CsAg2ScP2O8 (P-3m1, No. 164) by HSE12 => Debye temperature (elastic) 400.4 K
NiAs-type IrSn by r2SCAN => Debye temperature (elastic) 269.1 K
BaCaAg4Si4 (Cmmm, No. 65) by PBEsol => Debye temperature (elastic) 328.3 K
Cs2KInCl4 (P2/m, No. 10) by PET-OMAD-S (machine-learned potential) => Debye temperature (elastic) 149.1 K